With GGA-PBEsol, we obtain for Sr2Cu intermetallic (space group I4/mcm) an E_form of 0.1 eV per atom.
Calculations on Ni2Fe3 (space group Immm) with r2SCAN meta-GGA (remark: doubtful: it relaxed to a cell whose proportions differ from the given one's by over 8%) yield an E_form of -0.1 eV per atom.
Calculations on NaBaAs (space group F-43m) with GGA-PBEsol yield an E_form of -0.8 eV per atom.
Calculations on PdNiAgSn intermetallic (space group I-4m2) with revTPSS (remark: doubtful: it includes the strain energy of another functional's geometry) yield an E_form of -0.3 eV per atom.
With rev-vdW-DF2, we obtain for GaSb2BAs4 (space group P3m1) an E_form of 0.2 eV per atom.
Calculations on Ca2PtN2 (space group I4/mmm) with r2SCAN-L yield an E_form of -0.8 eV per atom.
Calculations on Sc2GaAl3P6 (space group P31m) with r2SCAN+D3(BJ)-ATM yield an E_form of -0.8 eV per atom.
With PET-OMat-S (machine-learned potential), we obtain for TaSi3Ge4 (space group Pm) an E_form of 0.4 eV per atom.
Calculations on Ta2VC3 (tantalum vanadium carbide) (space group P4/mmm) with PET-OMat-S (machine-learned potential) yield an E_form of -0.6 eV per atom.
With r2SCAN+D4, we obtain for Ca2AgInTe4 (calcium silver indium telluride) (space group I-42m) an E_form of -0.9 eV per atom.
Calculations on In3GaN4 (space group I-42m) with HSE06 hybrid DFT (remark: doubtful: it includes the strain energy of another functional's geometry) yield an E_form of -0.1 eV per atom.
Calculations on CaN2Cl2 (space group C2/m) with vdW-DF-cx yield an E_form of -1.6 eV per atom.